DFT results

At the HSE06 level, La2Bi4O9 (space group C2) shows a highest vibration at Γ, without the longitudinal shift, in HSE06 of 612 cm⁻¹, a strength of the strongest infrared line in HSE06 of 3611 km/mol per formula unit, a strength per volume of all the infrared lines in HSE06 of 58.50 km/mol per Å³, a share of the strongest infrared line in the strength of all, in HSE06 of 24 % and a frequency of the strongest infrared line in HSE06 of 274 cm⁻¹. According to Meep, on r²SCAN+U with the gap of HSE06, rhombohedral NaO12V4Zn3 (space group R-3) has a wire-grid extinction ratio at 365 nm of 7.5 dB and a wire-grid transmittance at 365 nm of 84 %. According to r²SCAN+rVV10, tetragonal Bi2Pr4Sn(103) (space group I-42d) has a surface energy of 1.00 J/m2. According to r2SCAN, rhombohedral Fe3MnZr2 (space group R-3m) has a bulk modulus of 133 GPa.